Simulation summary

tetragonal NbO5Sr3(110) surface (P4/mmm, #123); r2SCAN+rVV10; WF: 2.56 eV
zinc blende MgS; G0W0 from r2SCAN; computed direct bandgap E_g,dir (G0W0 with SOC): 5.59 eV; computed difference between the direct and fundamental band gaps (G0W0+SOC): 0.00 eV
orthorhombic NNb2 (Pbcn, #60); r²SCAN; atomic volume: 13.5 Å^3/atom
monoclinic GeN4SiZn2 (P21, #4); r²SCAN; computed band-gap energy: 3.18 eV
rhombohedral BMoO3 (R-3c, #167); r2SCAN+U; ρ: 5.06 g/cm^3; decomposition energy ΔE_d (compound minus competing phases): -105 meV per atom
CsInSi7Te12 (P1), temperature: 300; HSE06; κ_L,c (300 K, BTE, HSE06): 0.17 W m-1 K-1
Mg2TaN3 (Cmc21); r²SCAN; E_form: -1.27 eV/atom
orthorhombic LaO6Rh2Sr (Pmn21, #31); r²SCAN; atomic volume: 12.3 Å^3/atom
rhombohedral BC2N (R3m, #160); r²SCAN; computed E_g^dir: 6.31 eV
trigonal B3C11F2Li5 (P3, #143); HSE06; computed E_g^dir: 0.91 eV; ρ: 1.54 g/cm^3; decomposition energy ΔE_d (compound minus competing phases): 142 meV per atom
cubic BaF3Li (Pm-3m, #221); r²SCAN; modulus of rigidity: 49 GPa; Young's modulus of elasticity: 122 GPa [expt.: shear modulus 45.78 GPa (cubic, 293 K, Hill average of single-crystal elastic constants, ultrasonic pulse)]
tetragonal Be4HgTe5 (I-4m2, #119); r2SCAN+rVV10; ρ: 5.87 g/cm^3; decomposition energy ΔE_d (compound minus competing phases): 33 meV per atom; cohesive energy: 3.23 eV/atom
orthorhombic BF4NO (P212121, #19); r2SCAN+rVV10; ρ: 2.47 g/cm^3; decomposition energy ΔE_d (compound minus competing phases): -77 meV per atom; cohesive energy: 4.54 eV/atom [expt.: BF4NO (orthorhombic, Pnma): density 2.185 g/cm³]
trigonal Ac2O3 (P-3m1, #164), temperature: 300, mass of: O, mass: 4.0; Boltzmann equation in r2SCAN, with O's mass set to 4; coherence fraction κ_C/(κ_P + κ_C) at 300 K from r2SCAN BTE calculations with one element's mass modified: 3.00 %; r2SCAN BTE 4ph share of heat-carrying phonon scattering at T = 300 K with mass substitution on one element: 16.0 %; phonon MFP at 50% κ_L accumulation at 300 K from the r2SCAN BTE with the atomic mass of one element modified: 18.6 nm; κ_ph,a (300 K, r2SCAN BTE, modified mass for one atomic species): 6.27 W m-1 K-1; b-direction κ_ph at 300 K from the Peierls–Boltzmann equation at the r²SCAN level, with one element assigned a different atomic mass: 6.27 W m-1 K-1; c-axis lattice thermal conductivity at 300 K from the Boltzmann transport equation in r2SCAN with the atomic mass of one element altered: 5.31 W m-1 K-1
TaB (I41/amd); r²SCAN; magnetic moment: 0.00 μB/atom
cubic GeIr4Sn7 (P-43m, #215); r²SCAN; magnetic moment: 0.00 μB/atom
orthorhombic AsInSe (Pnma, #62); HSE06; computed band-gap energy: 1.25 eV
triclinic Bi3Ir8S2Sb5Se6 (P1, #1); r²SCAN; atomic volume: 20.2 Å^3/atom
tetragonal Nb2Ta13 (P42/mnm, #136); GGA-PBEsol; bulk modulus: 203 GPa
LiCaCuSiS4 (P31), (01-11) surface; r²SCAN; specific surface energy: 0.46 J m-2
SnN2 (Pa-3), (210) surface; r²SCAN; specific surface energy: 1.80 J m-2
Hf5Tc3O (P4/mmm); GGA-PBEsol; magnetic moment: 0.00 μB/atom
trigonal FHf4In2N8Na3(0001) surface (P-3m1, #164); r²SCAN; specific surface energy: 1.08 J m-2
hexagonal Ba3O9Te2 (P63/mmc, #194); r²SCAN; modulus of rigidity: 36 GPa; Young's modulus of elasticity: 93 GPa